{"compound": "MoPtAl", "space_group": "Cmmm", "method": "optB88-vdW", "remark": "doubtful: it includes the strain energy of another functional's geometry", "formation enthalpy [eV/atom]": -0.41}